{"formula": "CN11O6Sc18", "sg": "Pmm2", "xc": "r2SCAN meta-GGA", "spectral width of the transparent region above the lowest plasmon frequency [eV]": 0.43, "hyperbolic bandwidth [eV]": 0.00, "chroma √(a*² + b*²)": 21, "CIE 1976 lightness (L*)": 33, "a* (redness/greenness)": 0.00, "b* value": -21}